First-principles data

Formula; Space group; Method; Remark; Formation energy [eV atom⁻¹]
GaScBAs3; P63mc; DFT (LDA); doubtful: it includes the strain energy of another functional's geometry; -0.07
Ge2HfN4; Pm; DFT-PBEsol; doubtful; -0.59
sodium gold aluminum chloride Na2AuAlCl6; P4/mmm; PET-MAD-S 1.6 (machine-learned potential); -; -1.38
Ag6S2HCl; C2; DFT-PBEsol; -; -0.05
AlBP2; P-6m2; r²SCAN+rVV10; doubtful: it includes the strain energy of another functional's geometry; 0.41
TaFe6Si6; P6/mmm; PW91; "not the ground state; doubtful: it includes the strain energy of another functional's geometry"; -0.35
lithium silver aluminum oxide LiAg3Al4O8; C2; DFT (r2SCAN); doubtful: it includes the strain energy of another functional's geometry; -2.33
W-Rh compound WRh3; P63/mmc; PW91; doubtful: it includes the strain energy of another functional's geometry; -0.26